Computed values

Calculations on Ag$_{3}$VSe$_{4}$ (space group P$\bar{4}$3m) with r2SCAN meta-GGA yield a unit-cell edge length a of 6.162 angstrom, a density of 4.901 g/cm³ and an average nearest-neighbor distance of 2.457 angstrom.
With r2SCAN meta-GGA, we obtain for TiNbGaAl (space group Pmmm) a unit-cell edge length a of 3.912 angstrom, a b lattice parameter of 4.004 angstrom, a c lattice constant of 4.088 angstrom, a density of 6.159 g/cm³, an average nearest-neighbor distance of 2.799 angstrom and a minimum distance from Al to its nearest neighbors of 2.799 angstrom.